Compound  Space group  System  Method  Remark  Result
Pca2₁ ZrO₂ with 12.5% Ta on cation sites and 6.25% N on anion sites  -  stress-free, one quasi-random Zr28Ta4O60N4 cell, uniform polarization reversal with the polar and spacer layers swapping roles  r²SCAN+rVV10  not checked against measurements; the band's highest image may be no saddle; another path to the same state is lower  switching barrier 91.7 meV per formula unit
adsorbate-free Pt (111) facet  -  O atom (bonded to 3 Pt of the surface) of the adsorbed product of the step RuO4 → RuO3* + O*, coverage 0.94 per nm²  r²SCAN ΔSCF on r²SCAN+rVV10 geometries  its lab check passed, but had no case like this; the program warned about the relaxation's electronic state; the product may have lower forms  core-level O 1s binding energy (from the Fermi level, calibrated to one measured line) 529.89 eV
amorphous mixed oxide of indium, gallium and zinc in the atomic proportions 4:1:1  -  O atom (of a hydroxyl; neighbours In at 2.24 Å (which has 6 O), In at 2.25 Å (6 O), In at 2.46 Å (5 O); H at 0.972 Å; 0.97 Å from the defect) at an O vacancy holding two H (charge +2; as one H on metal and a hydroxyl; the missing O was bonded to 4 In; nearest metals In at 2.1 Å, In at 2.2 Å, In at 2.3 Å, In at 2.7 Å and In at 3.6 Å)  r²SCAN  such values missed their lab check; a learned potential made the glass; includes a lasting rearrangement of the glass  quadrupole coupling C_Q of ¹⁷O -6.13 MHz; field-gradient asymmetry η 0.43
SiO₂(101) surface (α-cristobalite) bearing 4.9 OH/nm² as single silanols  -  reaction O-H* + RuCp2 → O-Ru(C5H5)* + CpH (first ligand exchange), 1.63 nm² cell  r²SCAN+rVV10  -  length of the new Ru-O bond in the product 1.96 Å
the gas-phase dissociative electron attachment e⁻ + SiFI2 → SiFI⁻ + I  -  -  B2GP-PLYP-D3(BJ)//ωB97X-D3(BJ)  not checked against measurements  thermochemical threshold energy at 0 K 0.32 eV
polar orthorhombic (Pca21) HfO2 with La on 12.5% of the cation sites and compensating vacancies on 3.12% of the O sites, with the dopants clustered on neighbouring sites  -  stress-free, Hf28La4O62 cell, single domain, axis 1 the long one and 3 along the polarization as counted from fluorite  r²SCAN  not checked against measurements; the polar phase is strongly distorted; uncertain, as one strain is very soft  piezoelectric constant d31 -1.4 pm/V; piezoelectric constant d32 -2.1 pm/V; piezoelectric constant d15 4.8 pm/V; piezoelectric constant d24 20.3 pm/V
the gas-phase reaction Co(MeCp)(chd) + H2 → CoH(chd) + MeCpH  -  chd: 1,3-cyclohexadiene  transition-state theory on PBE0-D3(BJ)  not checked against measurements; the products need a change of spin; oxidative addition wasn't searched  log10 of the rate per molecule in s⁻¹ under 100 Pa of the co-reactant (200 °C) -17.6; log10 of the rate per molecule in s⁻¹ under 100 Pa of the co-reactant (300 °C) -13.9; log10 of the rate per molecule in s⁻¹ under 100 Pa of the co-reactant (400 °C) -11.2
tetragonal BaTiO3  P4mm  Ga on Ti's site  r²SCAN  the perfect host is probably unstable at 0 K  Bader charge of the Ga atom (defect charge +1) 2.02 e; Bader charge of the Ga atom (defect charge -1) 1.98 e
slab model of the monoclinic ZrO₂ (001) surface (P21/c, free-standing, 4 cation layers)  -  with 2 × (O replaced by 2 F) on each face per 27 Å² cell  r²SCAN+rVV10  the same calculation in HSE06 missed its lab check; the k-mesh can miss a band edge  ionisation energy (from the bulk band edge, mean of both faces) 9.34 eV
fcc Ir Σ9 (114)[11̄0] symmetrical tilt grain boundary with Si impurity  -  substituting for Ir 1.6 Å from the boundary plane, one solute atom per 1.25 nm²  r²SCAN  this method missed its lab check  segregation energy from a substitutional site in bulk Ir (negative if bound) -0.55 eV
tetragonal Nb₄BaO₆  P4/mmm, no. 123  r2SCAN structure  r²SCAN+SOC + Boltzmann transport with a constant mean free path  not checked against measurements  transverse orbital magnetoresistance Δρ/ρ (averaged over three axes, with field times mean free path at 100 T nm) 0.87 %; transverse orbital magnetoresistance Δρ/ρ (averaged over three axes, with field times mean free path at 1000 T nm) 26 %; longitudinal orbital magnetoresistance Δρ/ρ (averaged over three axes, with field times mean free path at 100 T nm) 0.44 %; longitudinal orbital magnetoresistance Δρ/ρ (averaged over three axes, with field times mean free path at 1000 T nm) 7.2 %
ferroelectric TaLiO₃  R3c, no. 161  Na_Li  r²SCAN with HSE06 band edges  the carriers may be the host's own; a charge may not be stable; the host's gap is unsure; the carriers probably lie mostly on the host's atoms  transition level above valence band (+4/+3) 0.45 eV; transition level below conduction band (+4/+3) 4.99 eV
underdense amorphous InGaZnO₄ of density 5.24 g/cm³  -  Ga atom (neighbours O at 1.78 and 1.91 Å; H at 1.71 Å; nearest metal Ga at 2.96 Å; 1.69 Å from the defect) with the most spin in its sphere at an O vacancy holding one H (charge 0; as H on metal; the missing O was bonded to 2 Ga and 1 Zn; nearest metals Ga at 1.7 Å, Ga at 1.8 Å, Zn at 3.1 Å, Zn at 3.4 Å and In at 3.8 Å)  LAK on r²SCAN geometries  not checked against measurements; a learned potential made the glass; the isotropic part lacks core polarization; this form is never the stable one in HSE06  isotropic ⁶⁹Ga hyperfine coupling 1991 MHz; principal ⁶⁹Ga hyperfine value (smallest in size) 1914 MHz; principal ⁶⁹Ga hyperfine value (middle in size) 1917 MHz; principal ⁶⁹Ga hyperfine value (largest in size) 2143 MHz
an NbOI2-type monolayer of NbOBr2  -  in a form with the cell's two metals shifted opposite ways, on the polar form's lattice  PBEsol  not checked against measurements  energy relative to the polar form 5.59 meV per 8-atom cell
amorphous In-Ga-Zn oxide (In:Ga:Zn = 1:3:2)  -  O atom (bonded to 1 In, 1 Ga and 1 Zn at 1.82 to 2.17 Å), defect-free, quenched sample 1  r²SCAN with semicore states  such values missed their lab check; a learned potential made the glass  quadrupole coupling C_Q of ¹⁷O 5.34 MHz
bare Cu(111) versus methylated amorphous SiO2 (a model of SiOCH), with 2.8 Si-CH3 and 1.4 OH per nm²  -  initial uptake of bis(cyclopentadienyl)ruthenium after the inhibitor butylphosphonic acid (100 Pa; a layer with a one-molecule gap in each cell wherever it stays, which leaves SiOCH with none), precursor at 10 Pa  transition-state theory on optB88-vdW//r²SCAN+rVV10 (no better than guessing on published processes)  r2SCAN+rVV10 missed its lab check on sticking probabilities; first steps on ideal surfaces, not a film's selectivity; one patch of a glass that a learned potential made; the limits are for a further step that takes 1 s or no time; the slab may have a lower form; this approach missed its lab check on selectivity; uptake on Cu(111) is rough; uptake on SiOCH may be too low  lower limit of log10 of the uptake rate on Cu(111) over that on SiOCH (150 °C) -17.9; upper limit of log10 of the uptake rate on Cu(111) over that on SiOCH (150 °C) -16.4